Computed values

r2SCAN meta-GGA run on ScRhP [P-62m] finished: energy of formation = -1.39 eV per atom
r2SCAN meta-GGA run on Ba4ScRh5 [Cmmm] finished: energy of formation = -0.26 eV per atom
r²SCAN+rVV10 run on thorium nitride fluoride [R-3m] finished: energy of formation = -3.06 eV per atom
r2SCAN meta-GGA run on Na2SrMgV2O8 [P-3m1] finished: energy of formation = -2.76 eV per atom